GGA-PBEsol run on ZnSiO3 (Ibam), As substituting for Si, 1 in 8 finished: net spin moment of the cell = 1 μB, largest spin moment on one atom = 0.195 μB
HSE run on PbSn5Te6 (C2/m), Sb substituting for Te (Sb_Te) (site 1 of 2), 1 in 18 (remark: doubtful: the cells may differ in a second way, such as a distortion that only some of them made, so their differences needn't come from the stated change) finished: calculated widest gap near the Fermi level = 0.361 eV
r²SCAN run on Cs4Cu3AgO4 (Fmm2) (remark: doubtful) finished: hole mass (harmonic mean over directions) = 3.754 m_e
HISS run on SiSn (Fmmm), neutral H interstitial defect (H_i), 32-atom cell finished: density of states within about 0.4 eV of the Fermi level = 0.152 states/eV per atom